{"formula": "a-InGaZnO4 (cooling rate 3 K/ps)", "case": "Zn atom (bonded to 4 O; 2.91 Å from the defect) at interstitial H (charge +1; as a hydroxyl; nearest metals Zn at 2.4 Å, In at 2.6 Å, In at 2.7 Å, Zn at 2.9 Å and Zn at 3.0 Å)", "xc": "LAK on r2SCAN geometries", "remark": "such values missed their lab check; a learned potential made the glass; the sign means little, as η is near 1", "⁶⁷Zn NQCC (C_Q) [MHz]": 11.5}
{"formula": "non-crystalline In–Ga–Zn oxide with [In]:[Ga]:[Zn] = 4:2:3", "case": "Zn atom (bonded to 5 O at 1.99 to 2.37 Å), sample 2, generated by quenching, no defect introduced", "xc": "r²SCAN", "remark": "such values missed their lab check; a learned potential made the glass", "⁶⁷Zn NQCC (C_Q) [MHz]": -13.1, "quadrupolar asymmetry": 0.10}
{"formula": "amorphous In-Ga-Zn oxide (In:Ga:Zn = 1:1:2)", "case": "Zn atom (bonded to 4 O; 3.59 Å from the defect) at an O vacancy holding one H (charge +1; as H on metal; the missing O was bonded to 1 In and 3 Zn; nearest metals Zn at 1.8 Å, In at 2.1 Å, Zn at 2.3 Å, Zn at 2.5 Å and Zn at 3.6 Å)", "xc": "HSE06 on r2SCAN geometries", "remark": "such values missed their lab check; a learned potential made the glass", "⁶⁷Zn NQCC (C_Q) [MHz]": -17.3}